Simulation summary

Formula	Space group	Case	Functional	Remark	Result
AlH(N(CH3)2) adsorbed on Al/Cu-terminated θ-CuAl2(101)	-	-	rev-vdW-DF2	-	Bader net charge Q_ads 0.08 e; adsorption-induced work function change at a coverage of one adsorbate per 1.41 nm² -0.42 eV; ω_max of the adsorbate (harmonic) 2998 cm^-1
a-Ga-Zn-O (cation ratio Ga:Zn = 2:1)	-	O atom (bonded to 3 Ga; to 3 Ga and 1 Zn without the defect; 2.04 Å from the defect) at interstitial H (charge +1; as a hydroxyl; nearest metals Ga at 2.3 Å, Zn at 2.5 Å, Zn at 2.5 Å, Ga at 2.9 Å and Ga at 3.1 Å)	HSE06 on r²SCAN geometries	such values missed their lab check; a learned potential made the glass	¹⁷O quadrupolar coupling constant C_Q 4.69 MHz
rutile MgF2	P42/mnm	vanadium (V, which isn't a vacancy) on Mg's site	DD-RSH-CAM	this method missed its lab check on levels	emission linewidth at room temperature for hole capture by the 0 charge state 0.90 eV
an O vacancy with added H and OH near the interface of SiO2 on Si(001) (model 2)	-	0.8 Å into the Si from interface 1	r2SCAN meta-GGA	one site in one model; one charge is only metastable; a lower structure may be missing; the same calculation in HSE06 missed its lab check	Fermi energy relative to the Si VBM at which charge states +2 and 0 are equally stable -0.67 eV; Fermi energy relative to the Si VBM at which charge states +1 and 0 are equally stable -1.36 eV
amorphous SiOCN with 11 at.% H (Si₄₀O₄₀N₁₈C₁₀H₁₄ model)	-	reaction Si-O + H2S → Si-SH + H-O of one molecule with one Si-O bond, one typical scissile bond of 1.61 Å, first coordination shell of the attacked Si: 2 O, 1 N, 1 C, of the leaving O: 2 Si subtending 152°	r²SCAN+rVV10	this method missed its lab check on reaction energies; the glass is a bond-switching model; the attacked bond doesn't fully break	Gibbs free energy of reaction at 25 °C with each gas at 1 bar 2.58 eV; Gibbs free energy of reaction at 400 °C with each gas at 1 bar 3.23 eV; Gibbs free energy of reaction at 900 °C with each gas at 1 bar 4.05 eV
otherwise Cl-covered Ge(001)-2×1	-	band of the bend of GeH bonded to three Ge (2 modes per cell) at the reacting site after the step SiH4(g) → SiH3* + H* (at the two atoms of one dimer (bare Ge and bare Ge)), 2.6 nm² cell	DFT (PBEsol)	not checked against measurements; the product may have lower forms	per-cell infrared absorption intensity for light polarized normal to the surface 0.3 km/mol
gas-phase oxidative addition Ru(cymene) + Si2H6 → Ru(cymene)(SiH3)2	-	cymene: p-cymene	collision theory for hard spheres 5 Å across	not checked against measurements; no saddle was found, and the real rate may be far lower; one step's saddle wasn't found in DFT; may be far slower at low pressure	common logarithm of an upper bound on the second-order rate coefficient in cm³ molecule⁻¹ s⁻¹ at 100 °C in the infinite-pressure limit -9.5; common logarithm of an upper bound on the second-order rate coefficient in cm³ molecule⁻¹ s⁻¹ at 200 °C in the infinite-pressure limit -9.5; common logarithm of an upper bound on the second-order rate coefficient in cm³ molecule⁻¹ s⁻¹ at 300 °C in the infinite-pressure limit -9.4; common logarithm of an upper bound on the second-order rate coefficient in cm³ molecule⁻¹ s⁻¹ at 400 °C in the infinite-pressure limit -9.4
SiO2 on Si0.75Ge0.25(001) strained to Si	-	Si atom (bonded to 3 O at 1.62 to 1.65 Å and 1 Si at 2.56 Å; 1.3 Å from the defect's centre; 1.7 Å into the amorphous SiO2 from the interface) at an O vacancy (charge 0; 2.2 Å into the amorphous SiO2 from the interface) in a stack	PBEsol ΔSCF on HSE06 geometries	atoms' shifts narrowly missed their lab check; one small model of the interface; the alloy is an ordered stand-in; the frozen core made Si's shifts 12% too large in test molecules	defect-induced shift in the Si 2p binding energy of the same atom -0.51 eV; initial-state contribution to the Si 2p core-level shift relative to the same atom without the defect -0.02 eV; screening part of the defect-induced Si 2p core-level shift (same atom, with vs. without the defect) -0.49 eV
reaction Ir(acac)(CO)2* + O* → Ir(CO)2* + CH3C(O)2CHC(CH3)O* on Ir(111) precovered with 5.0 O per nm²	-	1.61 nm² cell, acac: acetylacetonate	RPBE//rev-vdW-DF2	the barrier may be too high, as the path starts above the reactants' lowest state; only an estimate, as no saddle converged	activation energy relative to the separately adsorbed reactants 2.13 eV
beta-Si3N4	P63/m	interstitial Ir, charge +1, spin 1, about S6 symmetry, nucleus: Si with 4 N at 1.72 to 1.76 Å, 3.47 Å from the atom with the most spin, mean of 6 alike	r²SCAN on HSE06 geometries	the isotropic part lacks core polarization	²⁹Si a_iso 1.78 MHz; anisotropic ²⁹Si hyperfine constant b (A∥ = a + 2b) -0.30 MHz
TS3 structure on the aqueous-phase pathway for Zr–O scission of Zr(OH)F₂-OZr(OH)₃ (a molecular model of ZrO₂) by the HF₂⁻ anion	-	3 further explicit waters, etchant at 1 mol/L, a path on which the metal first binds the new group; at this point: Zr-O breaks	ωB97M-V/SMD//B3LYP-D4	-	Wiberg bond index (WBI) for the Zr-O bond to the departing group 0.10; IAO partial charge of the central Zr 1.86 e; IAO charge q(O) of the leaving atom -0.86 e
a shorted capacitor of tetragonal (P4mm) PbTiO3 (001) between Al(001) electrodes	-	16 cation planes thick, ending in TiO2 below and PbO above, fcc Al strained to fit the film, abrupt single-domain model, polarized away from the top interface, planes counted from the interface that the polarization points away from	r²SCAN+rVV10	not checked against measurements; an electrode reconstructed	plane-resolved DOS at E = E_F in cation plane no. 1 0.038 per eV per cation; plane-resolved DOS at E = E_F in cation plane no. 2 0.014 per eV per cation; plane-resolved DOS at E = E_F in cation plane no. 3 0.0017 per eV per cation; plane-resolved DOS at E = E_F in cation plane no. 4 0.0016 per eV per cation; plane-resolved DOS at E = E_F in cation plane no. 5 0.00040 per eV per cation; plane-resolved DOS at E = E_F in cation plane no. 6 0.026 per eV per cation
amorphous In-Ga-Zn oxide (In:Ga:Zn = 2:1:1)	-	O atom (bonded to 1 In, 2 Ga and 1 Zn; 2.86 Å from the defect) at interstitial H (charge -1; as a hydroxyl; nearest metals Zn at 2.6 Å, Ga at 2.7 Å, In at 2.7 Å, In at 2.7 Å and Zn at 3.1 Å)	r2SCAN meta-GGA	such values missed their lab check; a learned potential made the glass; it may ionize in a larger cell; metals trap two of the electrons, and in HSE06 such forms are almost never as stable as charge +1	¹⁷O quadrupolar coupling constant C_Q -1.41 MHz; asymmetry parameter η of the electric field gradient tensor 0.74
diamond (C)	-	Be–vacancy pair, charge -2, spin 1, about C3v symmetry, nucleus: C with 4 C at 1.54 to 1.56 Å, 2.47 Å from the atom with the most spin, mean of 3 alike	HSE06 hybrid DFT	-	¹³C hyperfine tensor eigenvalue with the smallest absolute value 10.2 MHz; A(¹³C) principal value (second largest in magnitude) 10.3 MHz; A(¹³C) principal value (largest in magnitude) 15.3 MHz; core polarisation term of the ¹³C isotropic HFCC -1.53 MHz
OH-terminated α-cristobalite SiO₂(101) with 4.9 single Si-OH groups per nm²	-	band of the antisymmetric Mo-Cl stretch of Cl bonded to Mo (the lower in wavenumber of 2 such; one mode per cell) at the reacting site after the step O-MoCl4* + SiH4 → O-MoHCl3* + SiH3Cl (earlier: MoCl5 binds at O-H and loses Cl as HCl), 1.6 nm² supercell	rev-vdW-DF2	the product may have lower forms	avg. bond length (stretching bonds) 2.318 Å
reaction Si₃H₈* → SiH₃SiH₂SiH₂* + H* on Si-terminated Mo₃Si(110) precovered with 3.7 PF₃ per nm²	-	1.35 nm² surface supercell	optB88-vdW//rev-vdW-DF2	the same calculation in rev-vdW-DF2 missed its lab check on clean surfaces' barriers; the layer rearranges into a higher form than its reference, and a lower one may exist	energy barrier for the surface reaction from the adsorbed initial state 0.12 eV; activation barrier for the back reaction starting from separately adsorbed products 0.25 eV; saddle-point energy with respect to the gaseous reactant -1.19 eV; difference in gas-referenced transition-state energy between the covered and clean surfaces (covered − clean) 0.60 eV
NbSi₂	P6₂22, #180	phosphorus trapped by the silicon vacancy	r2SCAN meta-GGA	not checked against measurements	log₁₀(N_vac/N_host) for a trapped P fraction of 0.5 at T = 100 °C -75.8; log₁₀(N_vac/N_host) for a trapped P fraction of 0.5 at T = 400 °C -42.4; log₁₀(N_vac/N_host) for a trapped P fraction of 0.5 at T = 800 °C -26.9
α-Al2O3	R-3c	Ir on Al's site, charge -2, spin 1, about C3 symmetry, nucleus: Al with 6 O at 1.91 to 1.93 Å, 2.7 Å from the atom with the most spin	PBEsol on HSE06 geometries	this charge is never the stable one; the isotropic part lacks core polarization	isotropic component of the aluminum-27 hyperfine interaction -3.59 MHz; ²⁷Al anisotropic hyperfine constant b (A∥ = a + 2b) 0.64 MHz
reaction Ru(C2H5)Cp(CO)2* + O* → Ru(C2H5)Cp(CO)* + CO2* on Ru(10-11)	-	-	rev-vdW-DF2	the saddle is only one stage's, and another may be higher; the barrier may be far too high, as the path may not begin at the reactant's lowest pose; DFT didn't follow the whole path	Ru-C bond length in the transition state (breaking bond) 2.11 Å; d(C–O) at the transition state for the incipient bond 1.83 Å; TS imaginary mode frequency with a frozen slab (absolute value) 375 cm^-1; q_Bader(ads) at the TS -1.45 e; ΔZPE‡ (forward) 0.02 eV
bare CoSi2(111), ending in a Si-Co-Si trilayer	-	ordered monolayer of the carboxylic acid C7H6O2 (R-COOH → RCOO* + ½ H2, R = phenyl)	optB88-vdW on rev-vdW-DF2 geometries	not checked against measurements; a small difference, which magnifies errors	incremental reaction energy per added molecule (3.28 → 4.10 nm⁻², negative if exothermic) -3.0 eV
Na/InP(110) (single adatom, bare surface)	-	-	DFT (PBEsol)	the same calculation in r2SCAN+rVV10 missed its lab check on barriers	hopping diffusion barrier along the second easiest direction 0.591 eV
4H-SiC	P6₃mc, #186	native C interstitial complexed with As substituting for Si, most stable configuration of each charge state	r2SCAN meta-GGA	not checked against measurements	lowest principal elastic dipole moment at charge 0 (positive sign: defect expands the lattice) 9.0 eV; median of the three elastic dipole tensor eigenvalues for the defect with charge 0 (positive when the crystal tends to expand) 12.1 eV; largest eigenvalue of the defect force-dipole tensor at charge 0 (positive when the defect expands the lattice) 38.9 eV
low-density a-InGaZnO₄ model with ρ = 5.24 g·cm⁻³	-	In atom (bonded to 6 O; 2.83 Å from the defect) at interstitial H (charge +1; as a hydroxyl; nearest metals Ga at 2.4 Å, Ga at 2.6 Å, In at 2.8 Å, In at 3.1 Å and Zn at 3.3 Å)	LAK on r²SCAN geometries	such values missed their lab check, which had only other elements; a learned potential made the glass; includes a lasting rearrangement of the glass	indium-115 quadrupolar coupling C_Q 265 MHz
a-In-Zn-O (cation ratio In:Zn = 1:2)	-	O atom (bonded to 2 In and 2 Zn; 3.50 Å from the defect) at interstitial H (charge +1; as a hydroxyl; nearest metals In at 2.5 Å, In at 2.5 Å, In at 2.6 Å, In at 2.7 Å and In at 3.5 Å)	LAK on r²SCAN geometries	such values missed their lab check; a learned potential made the glass; includes a lasting rearrangement of the glass	¹⁷O quadrupolar coupling constant C_Q -1.04 MHz
gas-phase protolysis Ti(N(CH3)2)3Cp + CH3OH → Ti(N(CH3)2)2(CH3O)Cp + HN(CH3)2	-	-	ωB97X-D3(BJ)	-	length of the new titanium–oxygen bond in the first reaction product 1.82 Å; Mayer's bond order for the new titanium-oxygen bond in the first-listed product 0.97; partial atomic charge (Hirshfeld) on Ti in product 1 0.45 e; H-N distance (new bond, second product) 1.01 Å; MBO of the newly formed H–N bond in product 2 0.98
Si₂N₂O	Cmc2₁, #36	Cr substituting for Si, spin state with total moment 1 μB for defect charge +1 and 2 μB for defect charge 0	HSE06 hybrid DFT	such values missed their lab check	PL FWHM (0 K, electron capture, initial charge +1) 0.62 eV
second transition state for Si–N bond cleavage in SiF₃-NHBH₂ (SiBN cluster model) by H₃PO₄ in aqueous solution	-	3 further explicit waters, etchant at 1 mol/L, associative path; at this point: H transfer	ωB97M-V/SMD//B3LYP-D4	-	Wiberg bond index (WBI) for the Si-N bond to the departing group 0.51; IAO partial charge of the central Si 2.01 e; IAO charge q(N) of the leaving atom -0.93 e
ZnSe	-	Pb substituting for Zn	HSE06 hybrid DFT	-	nearest-neighbour Pb–Se distance, charge state +2 2.63 Å; Pb displacement from the ideal lattice site, charge state +2 0.08 Å; nearest-neighbour Pb–Se distance, charge state +1 2.73 Å; Pb displacement from the ideal lattice site, charge state +1 0.05 Å; nearest-neighbour Pb–Se distance, charge state 0 2.77 Å; Pb displacement from the ideal lattice site, charge state 0 0.25 Å
(NH₂ + H)/AlN(101̄0) at full coverage (one NH₂ atop each surface Al, one H atop each surface N)	-	band of the rock of NH2 bonded to Al and Hf (one mode per cell) at the reacting site after the step N-H* + HfCl4 → N-HfCl3* + HCl, 0.9 nm² supercell	DFT (PBEsol)	not checked against measurements; the product may have lower forms; less sure, as it couples to atoms that were held	per-cell infrared absorption intensity for light polarized normal to the surface 1.0 km/mol
the gas-phase ligand exchange AlH(CH3)2 + GeH4 → AlH2(CH3) + GeH3CH3	-	-	transition-state theory with Eckart tunneling on PW6B95-D3(BJ)//ωB97X-D3(BJ)	not checked against measurements	log₁₀ of the rate coefficient in cm³ molecule⁻¹ s⁻¹ at 100 °C in the high-pressure limit -29.0; log₁₀ of the rate coefficient in cm³ molecule⁻¹ s⁻¹ at 200 °C in the high-pressure limit -25.8; log₁₀ of the rate coefficient in cm³ molecule⁻¹ s⁻¹ at 300 °C in the high-pressure limit -23.6; log₁₀ of the rate coefficient in cm³ molecule⁻¹ s⁻¹ at 400 °C in the high-pressure limit -22.1
amorphous tin zinc oxide (Sn:Zn = 1:2 in atomic ratio) with interstitial hydrogen	-	-	HSE06 + transition-state theory with r²SCAN prefactors	a learned potential made the glass; the activation energy is too high, to judge by measurements on In-Ga-Zn oxides	inter-sample standard deviation of the diffusivity activation energy, charge state +1, between 100 and 400 °C 0.08 eV
diffusion of the interstitial C in bulk tetragonal MoSi2	-	-	r²SCAN+rVV10	the same calculation in r2SCAN missed its lab check	migration barrier E_m 0.53 eV